First-principles data

With HSE06, we obtain for an oxygen divacancy in A-type La₂O₃ (charge +1, spin 1/2, on the O site with 6 La at a mean 2.73 Å and the O site with 4 La at a mean 2.39 Å, about Cs symmetry, nucleus: La with 6 O at 2.35 to 2.71 Å, with the most spin) an integrated spin magnetization in the atom's Voronoi volume of 0.167 electrons, a s contribution to the site's PAW-sphere spin magnetisation of 0.004 electrons, a spin-up minus spin-down p occupation in the atom's PAW sphere of 0.011 electrons, a N_d↑ − N_d↓ in the atom's PAW sphere of 0.032 electrons and a f-orbital spin population in the atom's PAW sphere of 0.006 electrons.

With PBE0-D3(BJ)//ωB97X-D3(BJ), we obtain for the gas-phase dissociative ionization e⁻ + TiCp(OH)2 → Ti(OH)2 + Cp⁺ + 2 e⁻ (remark: not checked against measurements) a thermochemical threshold at 0 K of 12.21 eV.

With one-shot HSE06 on r2SCAN+rVV10 orbitals and geometries, we obtain for an unsupported (111) thin film of brookite-phase TiO₂ with 5 cation layers (indexed on a 9.2 × 5.4 × 5.1 Å cell, bare) (remark: not checked against measurements) a surface energy (mean of both faces) of 0.87 J/m^2.

Calculations on the elementary step SiHN(CH₃)₂(ad) → N(CH₃)₂(ad) + SiH(ad) on TiSi(210) terminated by Si atoms (axis order b < c < a) with harmonic transition-state theory on RPBE//rev-vdW-DF2 yield a log10(k_1/s⁻¹), forward step, T = 200 °C of 4.5, a log10(k_1/s⁻¹), forward step, T = 300 °C of 6.2, a log10(k_1/s⁻¹), forward step, T = 400 °C of 7.4 and a log10 of the reverse reaction rate per site in s⁻¹ at unit coverages and 300 °C of 11.1.

With PBEsol ΔSCF on r2SCAN+rVV10 geometries, we obtain for a C atom (in C2H6N; bonded to 3 H and N; one of 2 alike) of the adsorbed product of the step SiMe3(NMe2) → SiMe3* + NMe2* on bare Ge(100), with buckled dimers (p(2×2)) (coverage 0.78 per nm²) (remark: its lab check passed, but had no case like this; the product may have lower forms) a C 1s core ionization energy (relative to the vacuum level of the surface with no adsorbate, calibrated using one experimental peak) of 289.77 eV.

With r2SCAN, we obtain for the O interstitial in zincblende GaP (charge -2) an O–Ga distance to the 4 nearest Ga neighbors of 2.04 angstrom, a longitudinal force constant Φ_L(O–Ga) for the 4 Ga atoms nearest to O of 2.7 eV/Å², an O–P distance to the 6 nearest P neighbors of 2.87 angstrom and a longitudinal force constant Φ_L(O–P) for the 6 P atoms nearest to O of 2.9 eV/Å².

With ωB97M-V//ωB97X-D3(BJ), we obtain for NH₃⁺ formation by elimination of neutral HfCl₂ from gas-phase HfCl₂(NH₃)⁺ (remark: not checked against measurements) a 0 K dissociation energy of 5.04 eV.

With optB88-vdW//rev-vdW-DF2, we obtain for Al(C₂H₅)F₂ adsorbed on the (110) facet of Al₃Ti with Al as the terminating layer (remark: the same calculation in rev-vdW-DF2 missed its lab check) an adsorption energy E_ads (negative = bound) of -1.95 eV and a formation energy taking Al(s), CH₄(g), HF(g) and H₂(g) as the reference states of -3.50 eV.

Calculations on the reaction AlH(iPr-amd)* → Al(iPr-amd)* + H* on Co(0001) (iPr-amd: N,N'-diisopropylacetamidinate) with harmonic transition-state theory on rev-vdW-DF2 (remark: this method missed its lab check on barriers) yield a log10(k_1/s⁻¹), forward step, T = 200 °C of 11.1, a log10(k_1/s⁻¹), forward step, T = 300 °C of 11.4, a log10(k_1/s⁻¹), forward step, T = 400 °C of 11.6 and a log10 of the reverse reaction rate per site in s⁻¹ at unit coverages and 300 °C of -1.5.

Calculations on substitutional Zn on the Si site in 4H-CSi (4H polytype, charge +1, spin 3/2, on the hexagonal site of Si, about C3v symmetry, nucleus: Si with 4 C at 1.87 to 1.89 Å, 1.87 Å from the atom with the most spin, mean of 3 alike) with HSE06 (remark: the isotropic part lacks core polarization) yield a ²⁹Si Fermi contact term of 7.69 MHz and a ²⁹Si dipolar hyperfine coupling T (A∥ = a_iso + 2T) of -0.53 MHz.

Calculations on an Ir self-interstitial in Ir in Fm3̄m (Ir-Ir dumbbell on Ir's site, oriented about ⟨100⟩) with PBEsol (remark: not checked against measurements) yield a formation energy of 9.04 eV.

Calculations on zinc blende GaN with Mg on 12.5% of the cation sites and Ti on 12.5% of the cation sites (stress-free, one quasi-random Ga36Mg6Ti6N48 cell) with LDA (remark: not checked against measurements) yield an a of 4.491 angstrom.

With HSE06 on r2SCAN geometries, we obtain for an O atom (of a hydroxyl; neighbours Zn at 2.02 Å (which has 4 O), In at 2.29 Å (6 O), Zn at 2.32 Å (5 O); H at 0.970 Å; 0.97 Å from the defect) at interstitial H (charge +1; as a hydroxyl; nearest metals Zn at 2.3 Å, Zn at 2.6 Å, Zn at 2.7 Å, In at 2.8 Å and In at 2.8 Å) in amorphous In-Ga-Zn oxide (In:Ga:Zn = 4:2:3) (remark: such values missed their lab check; a learned potential made the glass) a ¹⁷O QCC (C_Q) of -6.29 MHz and an EFG asymmetry parameter η of 0.77.

Calculations on the gas-phase ion-pair formation e⁻ + VCl3(SH) → VCl2(SH)⁺ + Cl⁻ + e⁻ with CCSD(T)//ωB97X-D3(BJ) (remark: not checked against measurements; some of this molecule's thresholds have a large triples correction; spin-contaminated) yield a thermochemical threshold at 0 K of 8.66 eV.

With r2SCAN+rVV10, we obtain for a C atom (bonded to 3 H and C; C-C 1.51 Å) of gaseous N,N'-dimethyl-2,4-pentanediimine (enamine) (Hnacnac) (isolated molecule) a carbon–hydrogen bond length of 1.09 angstrom.

With HSE06-D3(BJ)//r2SCAN+rVV10 with a ωB97M-V cluster correction, we obtain for the etch step (*Si)SiF3 + HF(g) + NH3(g) → *SiH + NH3(g) + SiF4(g) (HF breaking the last Si-Si back bond, with NH3 as the proton's relay; once the site has reacted with 2 HF) on Si(110), with one H on each top Si atom (1.25 nm² cell) (remark: r2SCAN+rVV10 missed its lab check on barriers) an activation barrier (from an intermediate) of 0.45 eV, a transition-state energy relative to the separated reactants of -0.32 eV and an overall activation energy (maximum energy rise from any state to any later state, desorption included) of 0.51 eV.

With r2SCAN + transition-state theory, we obtain for vacant O site in amorphous In–Ga oxide (In:Ga = 1:2) (180-atom sample no. 6) (remark: a learned potential made the glass; not checked against measurements; corrected for the glass's own relaxation) a log10 of the defect diffusion coefficient in cm²/s at 100 °C, with the Fermi level at the CBM and trapping at charge 0 of -22.2, a log10 of the defect diffusion coefficient in cm²/s at 200 °C, with the Fermi level at the CBM and trapping at charge 0 of -17.5, a log10 of the defect diffusion coefficient in cm²/s at 300 °C, with the Fermi level at the CBM and trapping at charge 0 of -14.4 and a log10 of the defect diffusion coefficient in cm²/s at 400 °C, with the Fermi level at the CBM and trapping at charge 0 of -12.3.

Calculations on Ti on Ag's site in Ag in Fm-3m with RPBE (remark: the same calculation in PBEsol missed its lab check) yield a relaxation volume ΔV_rel of -1.1 Å^3, a slope of the defect formation energy versus biaxial strain in the (111) plane (tensile positive) of 6 meV/% and a strain coefficient of the formation energy for uniaxial stress along [100], tension positive of 1 meV/%.

Calculations on the F interstitial in rhombohedral Bi₂Te₃ (in the growth that favours it most, with chemical potentials relative to the elements of -3.34 eV for F) with r2SCAN+rVV10 with HSE06 band edges (remark: a lower state may be missing; not checked against measurements) yield a formation energy at the VBM for charge state +1 of 1.08 eV, a formation energy at the VBM for charge state -1 of 1.49 eV and a defect formation energy at mid-gap of 1.07 eV.

With HSE06, we obtain for interstitially incorporated C close to where the SiO₂ film meets the 4H-SiC(112̄0) substrate (2.2 Å into the amorphous SiO2 from interface 1, bonded to 1 O + 1 Si at charge +2, bonded to 1 O + 2 Si at charge -2) (remark: one site in one model) a total spin magnetisation in charge state -1 of 1 Bohr magnetons, a d(C–O), shortest bond of the C atom, q = -1 of 1.315 angstrom, an intrinsic atomic orbital charge, C atom, q = -1 of -0.50 e and a peak single-atom spin from Hirshfeld population analysis, on C, in the -1 charge state of 0.42 Bohr magnetons.

With transition-state theory on HSE06-D3(BJ)//r2SCAN+rVV10, we obtain for the reaction OH* + Si(OH)(OtBu)3 → C12H27O4Si* + H2O (Si(OH)(OtBu)3 = tris(tert-butoxy)(hydroxy)silane) on methylated amorphous SiO₂ as a model for SiOCH, with 2.8 Si–CH₃ nm⁻² and 1.4 OH nm⁻² (1.45 nm² cell, gas at 10 Pa) (remark: r2SCAN+rVV10 missed its lab check on sticking probabilities; one patch of a glass that a learned potential made; the slab may have a lower form; with estimated vibrations) a log10 of the net turnover frequency in s⁻¹ at 150 °C, neglecting competing reactions of -8.5, a log10 of the net turnover frequency in s⁻¹ at 250 °C, neglecting competing reactions of -7.7, a log10 of the net turnover frequency in s⁻¹ at 350 °C, neglecting competing reactions of -7.1 and a log10 of the net turnover frequency in s⁻¹ at 450 °C, neglecting competing reactions of -6.7.

With harmonic transition-state theory on r2SCAN+rVV10//rev-vdW-DF2, we obtain for cyclo[CH(SiH₃)CHCHCHCH]* → cyclo[CH(SiH₂)CHCHCHCH]* + H* on Si-terminated RhSi(011) (MnP type, b < a < c) (remark: the same calculation in rev-vdW-DF2 missed its lab check on barriers; a pose with a barely broken bond is lower; the barrier may be too low, as DFT didn't follow the whole path; it probably has a faster way to split) a log10(k_1/s⁻¹), forward step, T = 200 °C of 12.1, a log10(k_1/s⁻¹), forward step, T = 300 °C of 12.3 and a log10(k_1/s⁻¹), forward step, T = 400 °C of 12.5.

Calculations on the K interstitial in polar orthorhombic O₂Zr with r2SCAN with HSE06 band edges (remark: a lower state may be missing; the carriers may be the host's own; a further charge may be stable) yield a max. stable charge state q of 1 e and a lowest thermodynamically stable charge state of 0.00 e.

With transition-state theory on r2SCAN+rVV10, we obtain for the reaction SiH2(NEt2)2 → C8H21N2Si* + H* (by C-H scission; SiH2(NEt2)2 = bis(diethylamino)silane) at a full inhibitor layer of butanethiol (bound by BuSH → C4H9S* + ½ H2; 5.9 per nm²), less one molecule per cell, on bare Mo(110) (1.54 nm² cell, gas at 10 Pa) (remark: not checked against measurements; an unconfirmed saddle; assumes that the H is carried off; with estimated vibrations) a log10 of the net turnover frequency in s⁻¹ at 150 °C, neglecting competing reactions of -14.7, a log10 of the net turnover frequency in s⁻¹ at 250 °C, neglecting competing reactions of -12.5 and a log10 of the net turnover frequency in s⁻¹ at 350 °C, neglecting competing reactions of -11.0.

Calculations on the gas-phase dissociative ionization e⁻ + RhCp(CO) → RhCp⁺ + CO + 2 e⁻ with ωB97M-V//ωB97X-D3(BJ) (remark: not checked against measurements; a ground state's spin is unsure) yield a thermochemical threshold at 0 K of 8.26 eV.

With r2SCAN-D4//ωB97X-D3(BJ), we obtain for gaseous ZrI2 (name: zirconium diiodide) (remark: not checked against measurements; a ground state's spin is unsure; probably a little low, as the bonds to iodine come out too short) a VDE (anion) of 1.49 eV.

Calculations on HfO₂ with the monoclinic P21/c structure, Cr acceptors on 6.25% of the cation sublattice, O-site vacancies (1.56%) providing charge compensation (stress-free, one quasi-random Hf30Cr2O63 cell) with r2SCAN (remark: not checked against measurements) yield a ⟨ε_∞⟩ of 4.57.

With LC-ωPBE-D3(BJ)/SMD//B3LYP-D4, we obtain for H₂O + GeF₂(SiH₃)₂ → GeF₂(OH)(SiH₃) + SiH₄ (in water) (undissociated molecules at 1 mol/L in pure water, no explicit solvent) (remark: checked against only a few measurements) a Gibbs free energy of reaction at 25 °C of -32.5 kJ/mol.

Calculations on a bilayer of WSSe (S-W-Se from the bottom) on MoSSe (Se-Mo-S from the bottom) sliding from AbA BcB to AbA CaC stacking (sites lettered from the bottom, anions in capitals, strained to a common lattice) with optB86b-vdW (remark: not checked against measurements; sensitive to the choice of valence shells) yield an interlayer binding energy E_b (AbA CaC stacking) of 25.13 meV Å⁻², a sliding energy barrier from AbA CaC stacking of 16.99 meV per unit cell, a sliding barrier per unit area E_b/A from AbA CaC stacking of 1.882 meV Å⁻², a sliding barrier (out of AbA BcB stacking) of 15.81 meV per unit cell and an interlayer τ_max (sliding from AbA CaC) of 507 MPa.

Calculations on polar orthorhombic (Pca21) HfO2 with Y on 3.12% of the cation sites, Sc on 3.12% of the cation sites and compensating vacancies on 1.56% of the O sites (stress-free, one quasi-random Hf30YScO63 cell, uniform polarization reversal with the polar and spacer layers swapping roles) with r2SCAN (remark: the same calculation in r2SCAN+rVV10 missed its lab check; another path to the same state is lower; real films switch at far lower fields) yield an intrinsic coercive field for forward switching, from the steepest slope of the energy path of 16.9 MV/cm and an intrinsic coercive field from max. dE/dP along the path, backward switching of 12.0 MV/cm.

With r2SCAN, we obtain for a Zn atom (bonded to 4 O; 2.95 Å from the defect) at interstitial H (charge -1; as a hydroxyl; nearest metals Zn at 2.4 Å, Zn at 2.4 Å, Zn at 2.4 Å, Ga at 2.9 Å and Zn at 2.9 Å) in gallium zinc oxide (amorphous, 1 Ga per 5 Zn) (remark: not checked against measurements; a learned potential made the glass; metals trap two of the electrons, and in HSE06 such forms are almost never as stable as charge +1; without the cell's charged background, about 0.2 eV higher per unit of positive charge; with the core hole its sign may differ) a ΔE_B(Zn 1s, initial state) with respect to the pristine-film Zn average of -0.09 eV and an initial-state Zn 1s core-level binding energy shift relative to the same atom in the defect-free structure of 0.15 eV.

With HSE06 on r2SCAN geometries, we obtain for a Ga atom (neighbours O at 1.81, 1.88 and 1.90 Å; nearest metal Zn at 2.92 Å; 1.73 Å from the defect) with the most spin in its sphere at an O vacancy (charge +1; the missing O was bonded to 2 Ga and 1 Zn; nearest metals Ga at 1.7 Å, Ga at 1.8 Å, Zn at 2.0 Å, Ga at 2.7 Å and Zn at 3.4 Å) in amorphous In-Ga-Zn oxide (In:Ga:Zn = 1:3:2) (remark: not checked against measurements; a learned potential made the glass; this method's Ga and In couplings were 30 to 70% too small in two measured radicals; the isotropic part lacks core polarization; this form is never the stable one in HSE06) an isotropic ⁶⁹Ga hyperfine interaction A_iso of 1669 MHz, a smallest-magnitude principal component of the ⁶⁹Ga HFC tensor of 1597 MHz, an intermediate-magnitude principal component of the gallium-69 hyperfine interaction of 1600 MHz and a largest-magnitude principal value of the ⁶⁹Ga hyperfine tensor of 1810 MHz.